Calculated properties

At the GGA-PBEsol level, cobalt grain boundary diffusion in fcc copper at the Σ9 (114)[1-10] symmetric tilt GB (remark: the same calculation in r2SCAN missed its lab check) shows an activation energy for migration of the Co–vacancy pair on Cu sites along [1-10] of 0.63 eV, an activation energy for migration of the Co–vacancy pair on Cu sites along [22-1] of 0.71 eV, an Em of the Co interstitial/interstitialcy along [1-10] of 0.55 eV and an Em of the Co interstitial/interstitialcy along [22-1] of 0.66 eV.